TiSn3S8, sheet, on the lattice of ZrSn3S8 | r2SCAN | ionization potential: 6.93 eV
SnSi<sub>2</sub>GeO<sub>8</sub> (P-1, triclinic) | LDA+U | calculated smallest direct gap: 2.378 eV